DFT results

We ran rev-vdW-DF2//r2SCAN+rVV10 on the reaction [C6H5N]H* + Hf(NMe2)4 → [C6H5N]Hf(NMe2)3* + HNMe2 (Hf(NMe2)4 = tetrakis(dimethylamido)hafnium) at a full inhibitor layer of aniline (bound by aniline + OH* → C6H6N* + H2O; 4.6 per nm²), less one molecule per cell, on hydroxylated monoclinic HfO2(-111), with 2.3 terminal OH and 2.3 bridging OH per nm² (1.31 nm² cell) (remark: not checked against measurements; from a constrained structure, not a true saddle) and found that its ETS relative to the separated reactants is 3.60 eV and its activation barrier from the adsorbed state is 4.21 eV.
When the reaction [C10H22Si]H* + RuO4 → [C10H22Si]ORuO2(OH)* at a full inhibitor layer of (dimethylamino)dimethyl(octyl)silane (bound by SiMe2(nOct)(NMe2) + H* → SiC10H23* + C2H7N; 2.8 per nm²), less one molecule per cell, on amorphous SiO2 with 4.1 OH per nm² (1.45 nm² cell) is calculated with r2SCAN+rVV10 (remark: one patch of a glass that a learned potential made; the reference layer relaxed to a lower form; the slab has a lower form), the transition-state H–O distance (reacting atoms) is 1.18 Å, the transition-state C–O distance (reacting atoms) is 2.61 Å and the transition-state C–H distance (reacting atoms) is 1.40 Å.
We ran rev-vdW-DF2//r2SCAN+rVV10 on bis(ethylcyclopentadienyl)ruthenium adsorbed on a full inhibitor layer of trimethoxy(propyl)silane (bound by Si(nPr)(OMe)3 + H* → SiC5H13O2* + CH4O; 1.8 per nm²), less one molecule per cell, on TiN(111) capped by 1 ML O in the next-layer N positions, with one in three O bearing H (1.62 nm² cell) (remark: not checked against measurements) and found that its adsorption energy for molecular (undissociated) adsorption, negative if favourable is -1.31 eV.
When H2 adsorbed on a full inhibitor layer of butanoic acid (bound by nPrCOOH → C4H7O2* + ½ H2; 6.3 per nm²) on bare Ru(0001) (1.57 nm² cell) is calculated with r2SCAN+rVV10, the change in the surface-normal dipole moment per cell on adsorption, positive if its positive end is on the vacuum side is 0.02 e Å, the work function change upon adsorption is -0.03 eV, the vibrational zero-point term in the adsorption energy is 0.16 eV and the entropy of adsorption in the harmonic approximation at 250 °C and 1 bar is -123 J/(mol K).